HfO4Zr [Pc, no. 7], silver on the hafnium site (AgHf), polar orthorhombic phase, Hf and Zr in alternate (001) planes, charge -2, spin 1/2, about C1 symmetry, nucleus: Ag with 5 O at 2.10 to 2.43 Å, part of the defect and with the most spin by hybrid DFT (HSE06) (remark: transition-metal guests' couplings missed their lab check; the orbital term is left out, and may be large) → Fermi contact term a for ¹⁰⁷Ag 116 MHz, anisotropic ¹⁰⁷Ag hyperfine constant b (A∥ = a + 2b) 35.8 MHz
alpha-quartz SiO2 [P3221], Ag on Si's site, charge +1, spin 1, about C1 symmetry, nucleus: Ag with 4 O at 1.89 to 2.23 Å, part of the defect, 2.23 Å from the atom with the most spin by DD-PBE0 on HSE06 geometries (remark: transition-metal guests' couplings missed their lab check; a lower, rearranged state exists; may be spin-contaminated; the orbital term is left out, and may be large) → Fermi contact term a for ¹⁰⁷Ag 17.1 MHz, anisotropic ¹⁰⁷Ag hyperfine constant b (A∥ = a + 2b) 3.28 MHz
B4 OZn, sodium on the zinc site next to silver on the zinc site (NaZn–AgZn), charge -1, spin 1/2, about Cs symmetry, nucleus: Ag with 4 O at 2.02 to 2.26 Å, part of the defect and with the most spin by hybrid DFT (HSE06) (remark: transition-metal guests' couplings missed their lab check; sensitive to the k-mesh; rough, as it's sensitive to the k-mesh; the orbital term is left out, and may be large) → Fermi contact term a for ¹⁰⁷Ag 21.1 MHz, anisotropic ¹⁰⁷Ag hyperfine constant b (A∥ = a + 2b) -29.1 MHz
β-Ga2O3 [C2/m, no. 12], silver on the gallium site (AgGa), charge -1, spin 1/2, on the Ga site with 6 O at a mean 2.00 Å, about C1 symmetry, nucleus: Ag with 6 O at 2.08 to 2.41 Å, part of the defect and with the most spin by hybrid DFT (HSE06) (remark: transition-metal guests' couplings missed their lab check; the orbital term is left out, and may be large) → Fermi contact term a for ¹⁰⁷Ag 109 MHz, anisotropic ¹⁰⁷Ag hyperfine constant b (A∥ = a + 2b) 36.4 MHz